Calculated properties

Compound, Space group, Theory, Specific surface energy [J m⁻²]
monoclinic C14S4F8(10-3), P2_1/c, r2SCAN+D4, 0.1